barium indium phosphide (Ba4InP4) [P42/nmc, No. 137] / r2SCAN+rVV10 / Re(ε) at 633 nm: 7.2 / imaginary part of the dielectric constant at a wavelength of 633 nm: 3.2